{"compound": "Ti2PbO6", "space_group": "C2/m, #12", "system": "at 300 K", "method": "DFT-r2SCAN", "median free path (heat carriers) [nm]": 22, "median speed (heat carriers) [km/s]": 2.9, "median lifetime (heat carriers) [ps]": 8.3}
{"compound": "Ba6TeS4", "space_group": "Cmcm, #63", "system": "at 300 K", "method": "r2SCAN+rVV10", "median free path (heat carriers) [nm]": 23, "median speed (heat carriers) [km/s]": 1.5, "median lifetime (heat carriers) [ps]": 17}
{"compound": "FeZn2SbO6", "space_group": "R3, #146", "system": "at 600 K", "method": "r2SCAN+U", "median free path (heat carriers) [nm]": 19, "median speed (heat carriers) [km/s]": 3.3, "median lifetime (heat carriers) [ps]": 4.9}
{"compound": "BeZnSi2P4", "space_group": "I-4", "system": "at 300 K", "method": "DFT-r2SCAN", "median free path (heat carriers) [nm]": 500, "median speed (heat carriers) [km/s]": 3.9, "median lifetime (heat carriers) [ps]": 100}
{"compound": "PtZnCuO4", "space_group": "Imma, #74", "system": "at 600 K", "method": "DFT-r2SCAN", "median free path (heat carriers) [nm]": 69, "median speed (heat carriers) [km/s]": 2.7, "median lifetime (heat carriers) [ps]": 21}
{"compound": "SnMnO4", "space_group": "Cmmm, #65", "system": "at 600 K", "method": "r2SCAN+U", "median free path (heat carriers) [nm]": 24, "median speed (heat carriers) [km/s]": 4.1, "median lifetime (heat carriers) [ps]": 5.8}
{"compound": "Ca2TiSn2O8", "space_group": "C2/m", "system": "at 300 K", "method": "DFT-r2SCAN", "median free path (heat carriers) [nm]": 54, "median speed (heat carriers) [km/s]": 3.4, "median lifetime (heat carriers) [ps]": 15}
{"compound": "KPrSiS4", "space_group": "P21", "system": "at 300 K", "method": "r2SCAN+rVV10", "median free path (heat carriers) [nm]": 15, "median speed (heat carriers) [km/s]": 2.0, "median lifetime (heat carriers) [ps]": 6.6}
{"compound": "Gd2MoO3(SeO3)3", "space_group": "P-1", "system": "at 300 K", "method": "DFT-r2SCAN", "median free path (heat carriers) [nm]": 42, "median speed (heat carriers) [km/s]": 2.6, "median lifetime (heat carriers) [ps]": 16}
{"compound": "hexagonal Al2BaO4", "space_group": "P63, #173", "system": "at 300 K", "method": "DFT-r2SCAN", "median free path (heat carriers) [nm]": 0.97, "median speed (heat carriers) [km/s]": 1.8, "median lifetime (heat carriers) [ps]": 0.57}
{"compound": "SrZnNiP2O8", "space_group": "P-1, #2", "system": "at 300 K", "method": "r2SCAN+U", "median free path (heat carriers) [nm]": 36, "median speed (heat carriers) [km/s]": 3.0, "median lifetime (heat carriers) [ps]": 9.3}
{"compound": "Ba2SrIn2As4", "space_group": "C2/m", "system": "at 600 K", "method": "r2SCAN+rVV10", "median free path (heat carriers) [nm]": 11, "median speed (heat carriers) [km/s]": 1.8, "median lifetime (heat carriers) [ps]": 5.5}